According to optB88-vdW//rev-vdW-DF2, the reaction SiCl2F2* → SiClF2* + Cl* on Si-terminated Mo3Si(110) (remark: the same calculation in rev-vdW-DF2 missed its lab check; DFT didn't follow the whole path) has a reaction barrier measured from the adsorbed reactant of 0.36 eV and a transition-state energy referenced to the vapour-phase reactant of -0.08 eV. According to RPBE//rev-vdW-DF2, the reaction CH3CO* → CH3C* + O* on Rh(111) precovered with 6.0 CH3C per nm² (1.01 nm² cell) has a reaction barrier measured from the adsorbed reactant of 1.91 eV, a reverse barrier referenced to the products adsorbed separately of 1.75 eV and a transition-state destabilization relative to the clean surface, both energies referenced to the gas (positive = less stable) of 1.08 eV. According to r²SCAN+rVV10//rev-vdW-DF2, the reaction Sc(cyclo[C(CH2)CHCHCHCH])(MeCp)* → Sc(MeCp)* + cyclo[C(CH2)CHCHCHCH]* on Al/Sc-terminated Al3Sc(111) (remark: the same calculation in rev-vdW-DF2 missed its lab check; DFT didn't follow the whole path) has a reaction barrier measured from the adsorbed reactant of 0.73 eV. At the optB88-vdW//rev-vdW-DF2 level, surface decomposition of AlH(CH3)2I* to AlH(CH3)2* + I* on the Al termination of θ-CuAl2(001) (remark: the same calculation in rev-vdW-DF2 missed its lab check) shows a reaction barrier measured from the adsorbed reactant of 0.05 eV. At the rev-vdW-DF2 level, the transfer of one chlorine atom from adsorbed MoO(NH)Cl3 to the Mo/N-terminated β-Mo2N(001) surface to leave adsorbed MoO(NH)Cl2 (remark: this method missed its lab check) shows a reaction barrier measured from the adsorbed reactant of 0.08 eV. At the optB88-vdW//rev-vdW-DF2 level, the reaction Ru(chd)(CO)3* → Ru(cyclo[CH2CHCHCHCHCH])(CO)3* + H* on Ru(10-15) (chd: 1,3-cyclohexadiene) (remark: the same calculation in rev-vdW-DF2 missed its lab check; the barrier may be far too high, as the path may not begin at the reactant's lowest pose; it probably has a faster way to split) shows a reaction barrier measured from the adsorbed reactant of 0.89 eV and a transition-state energy referenced to the vapour-phase reactant of -2.91 eV. At the rev-vdW-DF2 level, the splitting of the IrH adsorbate into iridium and hydrogen adatoms on the silicon-terminated (011) face of IrSi (unit-cell edges b < a < c) (remark: this method missed its lab check) shows a reaction barrier measured from the adsorbed reactant of 0.75 eV. At the RPBE//rev-vdW-DF2 level, the reaction AlH(EtCp)* → AlH* + (EtCp)* on Al/Ir-terminated IrAl(110) shows a reaction barrier measured from the adsorbed reactant of 0.28 eV. At the r²SCAN+rVV10//rev-vdW-DF2 level, the reaction Hf(N(CH3)2)(NH2)* → Hf(N(CH3)2)* + NH2* on Hf/N-terminated HfN(100) (remark: the same calculation in rev-vdW-DF2 missed its lab check; the program warned about an electronic state) shows a reaction barrier measured from the adsorbed reactant of 1.47 eV. At the r²SCAN+rVV10//rev-vdW-DF2 level, SiHCH3(ads) → SiCH3(ads) + H(ads) on the W(110) surface (remark: the same calculation in rev-vdW-DF2 missed its lab check) shows a reaction barrier measured from the adsorbed reactant of 0.03 eV. At the rev-vdW-DF2 level, CoO* → Co* + O* on Co(0001) (remark: this method missed its lab check; the saddle has no imaginary mode on a rigid slab) shows a reaction barrier measured from the adsorbed reactant of 0.05 eV. At the optB88-vdW//rev-vdW-DF2 level, the rearrangement of adsorbed Ta(NH)Br3 to adsorbed Ta(HBr)NBr2 on the N-terminated (10-11) surface of ε-TaN (remark: the same calculation in rev-vdW-DF2 missed its lab check; only an estimate, as no saddle converged) shows a reaction barrier measured from the adsorbed reactant of 2.19 eV.